Calculated properties

| compound | space group | functional | result |
|---|---|---|---|
| LaFe2Ni3 | P6/mmm | r2SCAN | field gradient Vzz (La) 5.79 ×10²¹ V/m²; field gradient's asymmetry (La) 0.00; quadrupole coupling size (La) 28.9 MHz; highest NQR line (La) 6.19 MHz; field gradient Vzz (Fe) -8.36 ×10²¹ V/m²; field gradient's asymmetry (Fe) 0.00 |
| InMo<sub>4</sub>O<sub>6</sub> | P4/mbm, no. 127 | r2SCAN+U | field gradient Vzz (In) -11.6 ×10²¹ V/m²; field gradient's asymmetry (In) 0.08; quadrupole coupling size (In) 217 MHz; highest NQR line (In) 36.1 MHz |
| Bi<sub>2</sub>FeO<sub>6</sub> | P4<sub>2</sub>/mnm, no. 136 | r2SCAN+U | field gradient Vzz (Bi) 13.5 ×10²¹ V/m²; field gradient's asymmetry (Bi) 0.68; quadrupole coupling size (Bi) 138 MHz; highest NQR line (Bi) 22.1 MHz; field gradient Vzz (Fe) -2.36 ×10²¹ V/m²; field gradient's asymmetry (Fe) 0.90 |
| C11H12OS2 | P-1 | r2SCAN+rVV10 | field gradient Vzz (O) 12.7 ×10²¹ V/m²; field gradient's asymmetry (O) 0.32; quadrupole coupling size (O) 7.84 MHz; highest NQR line (O) 2.31 MHz |
| Ti<sub>2</sub>PdCu | P4/mmm, no. 123 | r2SCAN | field gradient Vzz (Ti) 0.41 ×10²¹ V/m²; field gradient's asymmetry (Ti) 0.01; quadrupole coupling size (Ti) 2.48 MHz; highest NQR line (Ti) 0.531 MHz; field gradient Vzz (Pd) -3.64 ×10²¹ V/m²; field gradient's asymmetry (Pd) 0.00 |
| bloedite-type Na<sub>2</sub>Fe(SO<sub>4</sub>)<sub>2</sub>·4H<sub>2</sub>O | - | r2SCAN+U | field gradient Vzz (Na) -0.68 ×10²¹ V/m²; field gradient's asymmetry (Na) 0.34; quadrupole coupling size (Na) 1.72 MHz; highest NQR line (Na) 0.877 MHz; field gradient Vzz (Fe) 19.9 ×10²¹ V/m²; field gradient's asymmetry (Fe) 0.49 |
| V4OF11 | P1 | r2SCAN+U | field gradient Vzz (O) -0.72 ×10²¹ V/m²; field gradient's asymmetry (O) 0.69; quadrupole coupling size (O) 0.444 MHz; highest NQR line (O) 0.124 MHz |
| Zr<sub>4</sub>PSe<sub>5</sub> | C2/m, no. 12 | r2SCAN | field gradient Vzz (P) -0.43 ×10²¹ V/m²; field gradient's asymmetry (P) 0.57 |